hexagonal TaNbW₂S₈ (P6̄m2), neutral tungsten vacancy (VW), 48-atom cell, from the pure elements
functional: rVV10
defect formation enthalpy ΔHf: 5.5 eV

tetragonal Pd₂AuZn₃ (P4/mmm), neutral palladium antisite on the gold site (PdAu), 24-atom cell, from the pure elements
functional: DFT-LDA
remark: doubtful: it includes the strain energy of another functional's geometry
defect formation enthalpy ΔHf: -0.6 eV

tetragonal Mg₇ZnO₈ (P4/mmm), neutral magnesium vacancy (VMg) (site 4 of 4), 32-atom cell, from the pure elements
functional: PBEsol+D3(BJ)
remark: doubtful: it includes the strain energy of another functional's geometry
defect formation enthalpy ΔHf: 8.2 eV

orthorhombic Tl₂Au₄S₃ (Pmmn), neutral native sulfur interstitial (Sᵢ), 36-atom cell, from the pure elements
functional: optB88-vdW
remark: doubtful: it includes the strain energy of another functional's geometry
defect formation enthalpy ΔHf: 0.6 eV

Ta4Al5 (I4/mmm), neutral Al vacancy (next to 8 Al and 4 Ta), 27-atom cell, Ta-rich
functional: r2SCAN+SOC
remark: doubtful: it includes the strain energy of another functional's geometry
defect formation enthalpy ΔHf: 1.4 eV

orthorhombic Ti₂NbSi₆ (C222), neutral silicon vacancy (VSi) (14-fold site), 36-atom cell, from the pure elements
functional: PET-MAD-S 1.6 (machine-learned potential)
defect formation enthalpy ΔHf: 2.0 eV

BaTiO3 (Pm), neutral Ba vacancy, 30-atom cell, from the pure elements
functional: WC
remark: doubtful: it includes the strain energy of another functional's geometry
defect formation enthalpy ΔHf: 9.7 eV

triclinic Ag₂Te₂Se (P1̄), neutral tellurium vacancy (VTe) (3-fold site), 30-atom cell, from the pure elements
functional: TM
remark: doubtful: it includes the strain energy of another functional's geometry
defect formation enthalpy ΔHf: 0.9 eV

triclinic Ge₈SSe₆Te (P1), neutral selenium vacancy (VSe) (site 2 of 6), 32-atom cell, from the pure elements
functional: optB88-vdW
remark: doubtful: it includes the strain energy of another functional's geometry
defect formation enthalpy ΔHf: 2.3 eV

BaSrZn2 (R3m), neutral Zn interstitial, 28-atom cell, from the pure elements
functional: HSE06 hybrid DFT
remark: doubtful: it includes the strain energy of another functional's geometry
defect formation enthalpy ΔHf: 0.1 eV

tetragonal AgVF₆ (P4₂/mcm), neutral fluorine vacancy (Vac_F) (site 2 of 2), 32-atom cell, from the pure elements
functional: r2SCAN meta-GGA
defect formation enthalpy ΔHf: 2.7 eV

Ni3Si4 (P-1), neutral Si vacancy (6-fold site), 35-atom cell, Ni-rich
functional: DFT-LDA
remark: doubtful: it includes the strain energy of another functional's geometry
defect formation enthalpy ΔHf: 2.0 eV

trigonal HfMoGe (P31m), neutral germanium vacancy (VGe) (next to 3 Hf and 6 Mo), 27-atom cell, from the pure elements
functional: DFT (PBEsol)
defect formation enthalpy ΔHf: 3.2 eV

tetragonal Ti₃Ru₈Al₅ (I4mm), neutral ruthenium vacancy (VRu) (site 1 of 4), 32-atom cell, from the pure elements
functional: r2SCAN+rVV10
remark: doubtful: it includes the strain energy of another functional's geometry
defect formation enthalpy ΔHf: 2.1 eV

Zr2Pt3PdSi4 (P-4m2), neutral Pd interstitial, 40-atom cell, from the pure elements
functional: DFT (PBEsol)
defect formation enthalpy ΔHf: 2.0 eV

tetragonal Mg₃YPd₄ (P4/mmm), neutral yttrium vacancy (VY), 32-atom cell, from the pure elements
functional: DFT (PBEsol)
defect formation enthalpy ΔHf: 3.1 eV